gas-phase ion-pair formation e⁻ + ZnH(NMe2) → ZnH⁺ + NMe2⁻ + e⁻ | ωB97M-V//ωB97X-D3(BJ) (remark: not checked against measurements) | thermochemical threshold at 0 K 10.30 eV
the gas-phase ion-pair formation e⁻ + YH(OMe)2 → YH(OMe)⁺ + OCH3⁻ + e⁻ | PBE0-D3(BJ)//ωB97X-D3(BJ) (remark: not checked against measurements) | thermochemical threshold at 0 K 9.06 eV
MnH(CO)₂⁻ formation through loss of neutral CO in DEA to gaseous MnH(CO)₃ | B2GP-PLYP-D3(BJ)//ωB97X-D3(BJ) (remark: not checked against measurements; a ground state's spin is unsure; spin-contaminated) | thermochemical threshold at 0 K 0.14 eV
gas-phase DEA channel IrF₂(OH) + e⁻ → IrF₂ + OH⁻ | CCSD(T)//ωB97X-D3(BJ) (remark: not checked against measurements) | thermochemical threshold at 0 K 0.83 eV
gas-phase ion-pair formation e⁻ + BCl3(NMe3) → BCl3⁻ + NMe3⁺ + e⁻ | B2GP-PLYP-D3(BJ)//ωB97X-D3(BJ) (remark: not checked against measurements) | thermochemical threshold at 0 K 8.57 eV
the gas-phase dissociative ionization e⁻ + ZnMe(NHMe) → Zn(NHMe)⁺ + CH3 + 2 e⁻ | r2SCAN-D4//ωB97X-D3(BJ) (remark: not checked against measurements; a ground state's spin is unsure) | thermochemical threshold at 0 K 10.68 eV
gas-phase dissociative electron attachment e⁻ + Ti(NMe2)(OH)3 → Ti(NMe2)(OH)2⁻ + OH | B2GP-PLYP-D3(BJ)//ωB97X-D3(BJ) (remark: not checked against measurements; a ground state's spin is unsure) | thermochemical threshold at 0 K 4.59 eV
gas-phase DI channel e⁻ + ReCl₂ → 2e⁻ + ReCl⁺ + Cl | r2SCAN-D4//ωB97X-D3(BJ) (remark: not checked against measurements) | thermochemical threshold at 0 K 12.43 eV
process HfCl₃I(g) + e⁻ → HfCl₃(g) + I⁺(g) + 2e⁻ | B2GP-PLYP-D3(BJ)//ωB97X-D3(BJ) (remark: not checked against measurements; includes a large, rough spin-orbit shift) | thermochemical threshold at 0 K 14.10 eV
gas-phase dissociative electron attachment e⁻ + AlMe(NH2)2 → Al(NH2)2⁻ + CH3 | r2SCAN-D4//ωB97X-D3(BJ) (remark: not checked against measurements) | thermochemical threshold at 0 K 2.47 eV
gas-phase electron-impact dissociative ionization e + Mo(C₂H₄)(CO)₅ → Mo(C₂H₄)(CO)₄⁺ + CO + 2e | PBE0-D3(BJ)//ωB97X-D3(BJ) (remark: not checked against measurements) | thermochemical threshold at 0 K 9.30 eV
the gas-phase dissociative electron attachment e⁻ + InMe2(SH) → InMe2 + SH⁻ | PBE0-D3(BJ)//ωB97X-D3(BJ) (remark: not checked against measurements) | thermochemical threshold at 0 K 1.17 eV
gas-phase dissociative ionization e⁻ + ZnHMe → ZnMe + H⁺ + 2 e⁻ | r2SCAN-D4//ωB97X-D3(BJ) (remark: not checked against measurements) | thermochemical threshold at 0 K 16.91 eV
gas-phase dissociative electron attachment e⁻ + HfCl3(OiPr) → HfCl3 + OiPr⁻ | PBE0-D3(BJ)//ωB97X-D3(BJ) (remark: not checked against measurements) | thermochemical threshold at 0 K 3.68 eV
gas-phase dissociative electron attachment e⁻ + ZnH(hmds) → ZnH + hmds⁻, hmds: bis(trimethylsilyl)amido | ωB97M-V//ωB97X-D3(BJ) (remark: not checked against measurements) | thermochemical threshold at 0 K 1.43 eV
gas-phase DEA reaction SiH₂I + e⁻ → SiHI⁻ + H | B2GP-PLYP-D3(BJ)//ωB97X-D3(BJ) (remark: not checked against measurements) | thermochemical threshold at 0 K 1.05 eV
gas-phase dissociative electron attachment e⁻ + EtPO3H2 → CH3CH2P(O)OH + OH⁻, parent molecule: ethylphosphonic acid | B2GP-PLYP-D3(BJ)//ωB97X-D3(BJ) (remark: not checked against measurements) | thermochemical threshold at 0 K 3.29 eV
gas-phase dissociative electron attachment e⁻ + GeCl(NMe2) → GeCl⁻ + NMe2 | PBE0-D3(BJ)//ωB97X-D3(BJ) (remark: not checked against measurements) | thermochemical threshold at 0 K 1.89 eV
gas-phase dissociative electron attachment e⁻ + SiMe3(NEt2) → SiMe2(NEt2) + CH3⁻ | B2GP-PLYP-D3(BJ)//ωB97X-D3(BJ) (remark: not checked against measurements) | thermochemical threshold at 0 K 3.82 eV
the gas-phase dissociative ionization e⁻ + TaF4(SMe) → TaF3(SMe)⁺ + F + 2 e⁻ | PBE0-D3(BJ)//ωB97X-D3(BJ) (remark: not checked against measurements) | thermochemical threshold at 0 K 12.76 eV
gas-phase dissociative electron attachment e⁻ + MoCl2(NCMe)2 → MoCl(NCMe)2 + Cl⁻, NCMe: acetonitrile | ωB97M-V//ωB97X-D3(BJ) (remark: not checked against measurements) | thermochemical threshold at 0 K 1.05 eV
gas-phase NH₂⁺ formation via e⁻ + TiCl₂(NH₂)₂ → TiCl₂(NH₂) + NH₂⁺ + 2e⁻ | CCSD(T)//ωB97X-D3(BJ) (remark: not checked against measurements; some of this molecule's thresholds have a large triples correction) | thermochemical threshold at 0 K 14.73 eV
gas-phase ion-pair formation e⁻ + BH2(OiPr) → BH2⁻ + OiPr⁺ (rearranged) + e⁻ | PBE0-D3(BJ)//ωB97X-D3(BJ) (remark: not checked against measurements; a ground state's spin is unsure) | thermochemical threshold at 0 K 11.13 eV
gas-phase dissociative ionization e⁻ + CoCp(N2) → CoCp + N2⁺ + 2 e⁻ | r2SCAN-D4//ωB97X-D3(BJ) (remark: not checked against measurements) | thermochemical threshold at 0 K 17.14 eV
process PtOF(g) + e⁻ → PtF(g) + O⁺(g) + 2e⁻ | CCSD(T)//ωB97X-D3(BJ) (remark: not checked against measurements; a ground state's spin is unsure) | thermochemical threshold at 0 K 17.85 eV
the gas-phase ion-pair formation e⁻ + SiH(OMe) → SiH⁻ + OCH3⁺ (rearranged) + e⁻ | PBE0-D3(BJ)//ωB97X-D3(BJ) (remark: not checked against measurements) | thermochemical threshold at 0 K 10.43 eV
the gas-phase ion-pair formation e⁻ + MgEt2 → MgEt⁺ + C2H5⁻ + e⁻ | B2GP-PLYP-D3(BJ)//ωB97X-D3(BJ) (remark: not checked against measurements) | thermochemical threshold at 0 K 9.00 eV
gas-phase dissociative ionization e⁻ + BCl2(OMe) → BCl(OMe)⁺ + Cl + 2 e⁻ | ωB97M-V//ωB97X-D3(BJ) (remark: not checked against measurements) | thermochemical threshold at 0 K 11.68 eV
gas-phase ion-pair formation e⁻ + InMe2Cl → InMeCl⁺ + CH3⁻ + e⁻ | ωB97M-V//ωB97X-D3(BJ) (remark: not checked against measurements) | thermochemical threshold at 0 K 9.56 eV
gas-phase dissociative electron attachment e⁻ + WMe6 → WMe5⁻ + CH3 | ωB97M-V//ωB97X-D3(BJ) (remark: not checked against measurements) | thermochemical threshold at 0 K 0.48 eV
process HCN(g) + e⁻ → CH(g) + N⁺(g) + 2e⁻, parent molecule: hydrogen cyanide | PBE0-D3(BJ)//ωB97X-D3(BJ) | thermochemical threshold at 0 K 24.31 eV
the gas-phase dissociative ionization e⁻ + SO3 → SO2 + O⁺ + 2 e⁻ | PBE0-D3(BJ)//ωB97X-D3(BJ) (remark: not checked against measurements) | thermochemical threshold at 0 K 17.39 eV